Ba₂HgSb₂ (space group #36), neutral Hg antisite on the Ba site (7-fold site), 30-atom supercell, referenced to the pure elements | GGA-PBEsol | defect formation energy 2.9 eV
rutile VO2 (space group P42/mnm) | HSEsol | largest spin moment on one atom 1.029 μB
HfZr₂STe₅ (space group #8) | LDA (remark: doubtful: it includes the strain energy of another functional's geometry) | energy of formation -1.0 eV/atom
Ru₄CuAl₅ (110) surface (space group #123), 8.5 Å thick | GGA-PBEsol | computed band gap 0.0 eV
SrRuFeO6 (space group P312), (11-20) surface, 10.1 Å film | r2SCAN+rVV10 | net moment 0.4 μB/atom
FeNi5B6 (space group Amm2), neutral B vacancy (site 2 of 4), 36-atom cell, from the pure elements | r2SCAN+rVV10 (remark: doubtful: it includes the strain energy of another functional's geometry) | defect formation energy 0.4 eV
NbAu₂ (space group #191), Sn substitutional on Nb, 1 out of 9 | HSE03 | density of states within about 0.4 eV of the Fermi level 0.398 states/eV per atom
Cs₂OsO₂F₄ (space group #12) | r²SCAN (remark: doubtful) | mean electron mass 4.31 m_e
CaPd₃Au (space group #74), neutral Pd vacancy (next to 2 Au, 1 Ca and 6 Pd), 30-atom supercell, referenced to the pure elements | r²SCAN | defect formation energy 0.9 eV
cristobalite-like GeSe2 (space group I-42d), Rh substituting for Ge, 1 in 10 | GGA-PBEsol (remark: doubtful: the moment doesn't fit the electron count, so bands are partly filled on this k-mesh) | net spin moment of the cell 0.710 μB | largest spin moment on one atom 0.268 μB
Ge₇Si₃ (space group #8), neutral Si antisite on the Ge site (site 4 of 7), 30-atom cell, Si-rich growth conditions | HSE06 (remark: doubtful: it includes the strain energy of another functional's geometry) | defect formation energy 0.0 eV
CdHg2SeTe2 (space group I-4m2), Bi substituting for Te, 1 in 10 | LDA (remark: doubtful) | net spin moment of the cell 0.000 μB | largest spin moment on one atom 0.000 μB
MgAgCl₃ (space group #148) | PET-MAD-S 1.6 (machine-learned potential) (remark: without LO-TO splitting) | top optical phonon 283 cm-1
Hf3TiSe8 (space group R-3m), neutral Se interstitial, 24-atom cell, from the pure elements | r2SCAN+D3(BJ) (remark: doubtful: the cell, or its vacuum, may be too small for this result) | defect formation energy 1.6 eV
In₄AlAs₄Sb (space group #119), neutral Al antisite on the As site (next to 4 In), 30-atom supercell, referenced to the pure elements | r2SCAN+rVV10 | defect formation energy 2.6 eV
V₃Cr₅ (space group #123) | r²SCAN | density of states within about 0.2 eV of the Fermi level 0.600 states/eV per atom
barite-type TlO₄Cl (001) surface, 11.2 Å thick | HSE06 | ionization energy 8.4 eV
Ag₂InGa₂Sn₃ (space group #21) | r2SCAN+SOC (remark: doubtful: the cell and its end members may not have kept one structure) | energy of mixing from Ag2In3Sn3 and Ag2Ga3Sn3 in the C222 structure -1.613 meV/atom
HfMoSn₃Se₁₀ (space group #8) | r2SCAN+rVV10 | mean spacing of the layers 6.182 Å
MoPd₆Zn (space group #123), neutral Zn antisite on the Pd site (next to 4 Mo and 8 Pd), periodic cell with 32 atoms | r2SCAN+SOC | density of states within about 0.4 eV of the Fermi level 0.562 states/eV per atom
zinc aluminum telluride (ZnAl₂Te₄) (space group #111), Ga substitutional on Al, 1 out of 8 | vdW-DF-cx (remark: doubtful: it includes the strain energy of another functional's geometry) | substitution energy 0.3 eV
Mg3ZnAl3 (space group P63/m) | PET-MAD-S 1.6 (machine-learned potential) (remark: without LO-TO splitting) | top optical phonon 302 cm-1
TiPdNiGa (space group F-43m), (110) surface, 6.4 Å film | GGA-PBEsol | surface energy 1.7 J/m2
Rb₂TeBr₄I₂ (101) surface (space group #87), 12.7 Å thick | HSE06 | mean distance to the nearest neighbour 2.955 Å | distance between the film's outermost nuclei 10.75 Å | shortest distance between two atoms 2.703 Å